## amorphous InGaZnO₄ with a surface OH density of 6.9 nm⁻², surface Ga atom (bonded to 5 O; 4.4 Å below the adsorbate-free surface's top heavy atom) beside intact adsorbed AlMe2Cl, coverage 0.86 per nm²
PBEsol ΔSCF on r2SCAN+rVV10 geometries results
remark: its lab check passed, but had no case like this; one small patch, and a learned potential made the glass; the surface is metastable, as it has a lower form; its calibration, in a metal, may not carry over; a bond of the surface opens
core-level Ga 2p3/2 binding energy (from the vacuum level of the adsorbate-free surface, calibrated to one measured line): 1121.77 eV